First-principles data

| compound | space group | case | theory | remark | result |
|---|---|---|---|---|---|
| orthorhombic Ti4CN3 | Cmmm | - | rSCAN | - | DOS near E_F (about ±0.4 eV) 0.352 states/eV per atom |
| rhombohedral Mg3Ca4 | R-3 | - | PET-MAD-S 1.6 (machine-learned potential) | - | heat of formation -0.05 eV per atom |
| orthorhombic Pd5Si | Cmcm | neutral Pd monovacancy (next to 2 Si), Pd-rich limit, 36-atom supercell | mBEEF | doubtful: it includes the strain energy of another functional's geometry | defect formation enthalpy ΔH_f 1.67 eV |
| NaLi2Sb | Fm-3m | - | PBEsol+D3(BJ) | - | theoretical largest spacing between adjacent energy levels near the Fermi level 0.678 eV; theoretical ε(lowest unoccupied) − ε(highest occupied) 0.678 eV |
| gamma-Ti3O5 | - | substitutional Si on the Ti site (site 1 of 2), sublattice concentration 1/12 | HSE | doubtful: the cell isn't fully relaxed | substitution energy E_sub 1.67 eV |
| Ba3NiO4 | R-3c | Lu substituting for Ba, 1 in 12 | GGA-PBEsol | - | total spin moment m_s of the cell 7 μ_B; max. atomic spin moment m_s 1.213 μ_B |
| orthorhombic GaSc6YN8 | Pmm2 | neutral Y antisite on the Sc site (site 5 of 6), 32-atom simulation cell, with respect to the elemental phases | GGA-PBEsol | doubtful: the cells may differ in a second way, such as a distortion that only some of them made, so their differences needn't come from the stated change | defect formation enthalpy ΔH_f 1.09 eV |
| monoclinic SnPb4STe4 (010) | Cm | 9.1 Å thin film | vdW-DF3-opt2 | - | CBM depth below vacuum 4.09 eV |